DFT results

| compound | system | theory | remark | ⁶⁷Zn quadrupole coupling constant (C_Q) [MHz] |
|---|---|---|---|---|
| InGaZnO<sub>4</sub> (amorphous, quench rate = 270 K/ps) | Zn atom (bonded to 5 O at 1.91 to 2.47 Å), defect-free, quenched sample 1 | r2SCAN with semicore states | such values missed their lab check; a learned potential made the glass | 24.7 |